Formula, Symmetry, Functional, Result
ScRu2Si, P4/mmm, r²SCAN, scandium 3d density of states at the Fermi energy per eV per scandium atom 0.22; ruthenium 4d density of states at the Fermi energy per eV per ruthenium atom 0.57; silicon 3p density of states at the Fermi energy per eV per silicon atom 0.16
VCo8, "I4/mmm, tetragonal", r²SCAN, vanadium 3d density of states at the Fermi energy per eV per vanadium atom 0.61; cobalt 3d density of states at the Fermi energy per eV per cobalt atom 0.57